Calculated properties

DFT (PBE) run on Nb3Co3C [Fd-3m] finished: theoretical E_CBM − E_VBM over the mesh k-points only (may exceed the true E_g, taken as 0 if below 0.1 eV) = 0.00 eV
DFT (r2SCAN) run on B₂Mn₂Na₂O₇ [Cc] finished: theoretical E_CBM − E_VBM over the mesh k-points only (may exceed the true E_g, taken as 0 if below 0.1 eV) = 0.66 eV
DFT (r2SCAN) run on Cs6NiO4 [P63mc] finished: theoretical E_CBM − E_VBM over the mesh k-points only (may exceed the true E_g, taken as 0 if below 0.1 eV) = 0.28 eV
DFT (PBE) run on B₄Mn₅Nd₂ [Pbam] (remark: 4f levels left out) finished: theoretical E_CBM − E_VBM over the mesh k-points only (may exceed the true E_g, taken as 0 if below 0.1 eV) = 0.00 eV
PBE+U run on BiCrSnO5 [C2/m] finished: theoretical E_CBM − E_VBM over the mesh k-points only (may exceed the true E_g, taken as 0 if below 0.1 eV) = 0.91 eV
DFT (PBE) run on C₆Er₂HfMn₂₀ [Fm3̄m] (remark: 4f levels left out) finished: theoretical E_CBM − E_VBM over the mesh k-points only (may exceed the true E_g, taken as 0 if below 0.1 eV) = 0.00 eV
DFT (r2SCAN) run on KNiV2O7 [P2/c] finished: theoretical E_CBM − E_VBM over the mesh k-points only (may exceed the true E_g, taken as 0 if below 0.1 eV) = 0.36 eV
PBE+U run on Cs4Rb2Co2O5 [C2/m] finished: theoretical E_CBM − E_VBM over the mesh k-points only (may exceed the true E_g, taken as 0 if below 0.1 eV) = 1.51 eV